Calculated properties

| Formula | Space group | Functional | Result |
|---|---|---|---|
| strontium yttrium scandium oxide (Sr3YScO6) | R-3c, No. 167 | DFT-r2SCAN | theoretical density 5.00 g/cm3; crystal binding energy relative to isolated atoms 6.15 eV per atom |
| calcium palladium fluoride (Ca2PdF6) | Cmce, No. 64 | r2SCAN+rVV10 | atomic volume 13.3 Å^3/atom |
| NbO2Br | P21/m, No. 11 | r2SCAN+D4 | atomic volume 17.6 Å^3/atom |
| hafnium gallium carbide (Hf2Ga2C) | P-3m1, No. 164 | DFT-r2SCAN | atomic volume 16.2 Å^3/atom |
| CaMgSiS4 | Pnma, No. 62 | r2SCAN+U ΔSCF, scaled to measurement | lowest Eu²⁺ 4f–5d absorption energy 2.41 eV; 5d → 4f emission energy E_em of Eu²⁺ 2.13 eV |
| calcium yttrium germanide (CaYGe3) | Immm, No. 71 | DFT-r2SCAN | total magnetic moment per atom 0.00 Bohr magnetons per atom |
| iron tungsten nitride (FeWN2) | P63/mmc, No. 194 | DFT-r2SCAN | total magnetic moment per atom 1.00 Bohr magnetons per atom |
| TbAsS | Pnma, No. 62 | DFT-r2SCAN | theoretical density 7.03 g/cm3; signed distance to the hull of all other phases (positive above) -73 meV/atom; D(E_F) 0.00 per eV per atom |